r2SCAN predicts that the V_C–F complex in tungsten monocarbide (#187) (F next to 6 W and 8 C) has a closest F-W contact of 2.29 Å, a closest F-C contact of 2.81 Å and a distance from F to the nearest ideal C lattice site (vacant) of 0.00 Å.